First-principles data

crystal & symmetry & case & method & remark & result & observed \\
\hline
BaIn2Sb & P4mm & - & SCAN+rVV10 & - & volume 32.9 Å³ per atom & - \\
Cd3In2O6 & R3m & - & DFT (r2SCAN) & - & calculated E$_g$ 0.45 eV & - \\
CNNbTi & #10 & - & DFT (r2SCAN) & - & formation enthalpy -1.24 eV per atom & - \\
CaO$_6$Sc$_2$Ti & #148 & - & MS1 & - & CBM effective mass 3.51 m_0 & - \\
B-vanadia & #15 & under +3% shear between [001] and [010] & DFT (r2SCAN) & - & elastic strain energy 1.163 meV/atom; shear stress 1.252 GPa & - \\
rocksaline MgMoN$_2$ & - & biaxial ε$_∥$ = +3%, (10-10) plane & WC & - & calculated minimum direct band gap 1.509 eV & - \\
tetrataenite (FeNi) & - & +1.5% [100] uniaxial strain & WC & doubtful & average electron speed at the Fermi level 4.360 10⁵ m/s & - \\
AlCu & #123 & - & rVV10+SOC & without LO-TO splitting & highest phonon wavenumber at q = 0 (without LO–TO splitting) 241 cm^-1 & - \\
Ti6Al2O & Fm-3m & - & DFT-PBEsol & - & bulk elastic modulus 143 GPa & - \\
Re2S3Se & Pm, no. 6 & - & rVV10 & - & formation enthalpy -0.37 eV per atom & - \\
AsIn$_5$N$_2$P$_2$ & #160 & - & hybrid DFT (HSE06) & - & volume 21.8 Å³ per atom & - \\
NaORb$_5$STe & #99 & - & DFT (LDA) & - & CBM effective mass 0.35 m_0 & - \\
Co$_4$Ge$_6$MoW & #139 & - & MS2 & - & DOS near E$_F$ (about ±0.4 eV) 0.748 states/eV per atom & - \\
K2NbRuO6 & Fm-3m & - & MACE-MPA-0 (machine-learned potential) & - & volume 12.8 Å³ per atom & - \\
Te (tellurium) & #152 & at 1.5 GPa & DFT-PBEsol & - & bulk elastic modulus 47 GPa & Te (P3121) at ambient pressure: bulk modulus = 23 GPa (298 K, isothermal) \\
Al$_2$Se$_4$Sr & #66 & - & DFT-PBEsol & - & calculated E$_g$ 3.00 eV & - \\